{"compound": "AlSc", "space_group": "Pm-3m", "system": "bound S–vacancy pair, with the vacancy on the Sc site,, S coordination: 7 Sc + 3 Al, one Al atom shifted from Al site to Sc site", "method": "r2SCAN meta-GGA", "remark": "rough, from a coarse k-mesh", "relaxation volume [Å³]": -3.7}
{"compound": "the reaction Zr(CH3O)(MeCp)2(CH3)* + H* → Zr(CH3O)(MeCp)2* + CH4* on Al-terminated D023-ZrAl3(110)", "method": "rev-vdW-DF2", "remark": "this method puts whole depositions too far uphill", "reaction energy (each species adsorbed separately) [eV]": -0.85}
{"compound": "the reaction MoCl5* + H* → MoCl4* + HCl* on Si-terminated Mo3Si(110) precovered with 14.8 H per nm²", "system": "1.35 nm² cell", "method": "harmonic transition-state theory on r²SCAN+rVV10//rev-vdW-DF2", "remark": "the same calculation in rev-vdW-DF2 missed its lab check on clean surfaces' barriers; the layer rearranges into a higher form than its reference, and a lower one may exist; only an estimate, as no saddle converged; may be too fast, as any rise to the separated fragments isn't counted", "log10 of the forward rate constant in s⁻¹ (200 °C, per site at unit coverages)": -1.6, "log10 of the forward rate constant in s⁻¹ (300 °C, per site at unit coverages)": 1.2, "log10 of the forward rate constant in s⁻¹ (400 °C, per site at unit coverages)": 3.1}
{"compound": "interstitial Ru in amorphous GeO2", "system": "E_F = E_g/2 above the VBM", "method": "DD-PBE0 on r²SCAN geometries", "remark": "not checked against measurements; a learned potential made the glass; a higher charge may be more stable", "most stable charge state [e]": 2}
{"compound": "stibnite antimony sulfide", "space_group": "Pnma", "system": "Na_i defect, atoms exchanged with reservoirs of the pure elements", "method": "r²SCAN+rVV10 with HSE06 band edges", "remark": "a lower state may be missing; not checked against measurements", "formation energy with Fermi level in mid gap [eV]": -1.32, "most stable charge with Fermi level in mid gap [e]": 1}
{"compound": "CO-precovered Ru(0001) (5.9 CO per nm²) with adsorbed H2", "system": "supercell area of 1.02 nm²", "method": "r²SCAN+rVV10//rev-vdW-DF2", "remark": "the same calculation in rev-vdW-DF2 missed its lab check on clean surfaces", "adsorption energy (negative if bound) [eV]": -0.62}
{"compound": "InGaZnO4 in a low-density amorphous state at 4.75 g/cm³", "system": "In atom (bonded to 5 O; 2.48 Å from the defect) at interstitial H (charge -1; as a hydroxyl; nearest metals In at 2.5 Å, Zn at 2.7 Å, Zn at 2.7 Å, In at 3.6 Å and Ga at 3.6 Å)", "method": "r2SCAN meta-GGA", "remark": "such values missed their lab check, which had only other elements; a learned potential made the glass; metals trap two of the electrons, and in HSE06 such forms are almost never as stable as charge +1", "quadrupole coupling C_Q of ¹¹⁵In [MHz]": 166, "field-gradient asymmetry η": 0.23}
{"compound": "gaseous TiHCl3", "system": "name: trichlorohydridotitanium", "method": "binary-encounter-Bethe (BEB) theory on G0W0 levels//ωB97X-D3(BJ)", "remark": "not checked against measurements", "total electron-impact ionization cross section at 15 eV [Å²]": 1.65, "total electron-impact ionization cross section at 20 eV [Å²]": 5.17, "total electron-impact ionization cross section at 30 eV [Å²]": 9.65, "total electron-impact ionization cross section at 50 eV [Å²]": 13.1, "total electron-impact ionization cross section at 70 eV [Å²]": 13.7, "total electron-impact ionization cross section at 100 eV [Å²]": 13.2}